Computed values

We ran scalar-relativistic r2SCAN on an isolated pair of neutral As and Te atoms (lowest electronic state found) and found that its energy of the next electron configuration found above the lowest (0.3 Å apart) is 0.82 eV, its energy of the next electron configuration found above the lowest (0.35 Å apart) is 0.30 eV, its energy of the next electron configuration found above the lowest (0.45 Å apart) is 0.40 eV, its energy of the next electron configuration found above the lowest (0.5 Å apart) is 0.93 eV, its energy of the next electron configuration found above the lowest (0.6 Å apart) is 0.03 eV and its energy of the next electron configuration found above the lowest (0.7 Å apart) is 0.07 eV.